Simulation summary

Task: estimate the the study of a defect (r2SCAN, against HSE06's band edges, with one trapped carrier's self-interaction removed) result for an arsenic interstitial defect (As_i) in MoBi6O12 (No. 148).
Answer: formation energy of the defect with the Fermi level at mid-gap, under growth conditions that favour it 0.41 eV and ΔEf of the interstitial (EF at mid-gap, μ of the pure element) -0.45 eV

Q: What does r2SCAN+D4 give for MoSeS (No. 62)?
A: The ΔHf is -0.9 eV atom⁻¹.